Simulation summary

[rev-vdW-DF2] H transfer from adsorbed acac to the Rh(111) surface to form adsorbed CH₃C(O)CHC(CH₂)O, acac: acetylacetonate (remark: not checked against measurements): energy change of the surface reaction, each species adsorbed on its own = -0.29 eV
[r2SCAN+rVV10//rev-vdW-DF2] the reaction ring-C6* → chain-C6* on Si-terminated NbSi2(10-12), chain-C6: a chain of bare carbon atoms, ring-C6: a ring of bare carbon atoms (remark: not checked against measurements; the surface itself rearranges): energy change of the surface reaction, each species adsorbed on its own = -0.96 eV